Simulation summary

Compound	Space group	System	Method	Voronoi spin population of the atom [electrons]
elemental silicon (Si)	-	interstitial Os (Os_i), charge 0, spin 1, about Td symmetry, nucleus: Si with 4 Si at 2.36 Å, 6.08 Å from the atom with the most spin, mean of 24 alike	DD-PBE0 on HSE06 geometries	0.005
4H-SiC	P63mc	Ti on Si's site next to a vacancy of C, 4H polytype, charge +1, spin 1/2, on the hexagonal site of C and the quasi-cubic site of Si, about Cs symmetry, nucleus: Si with 3 C at 1.86 to 1.87 Å, 2.82 Å from the atom with the most spin	DD-PBE0 on HSE06 geometries	0.171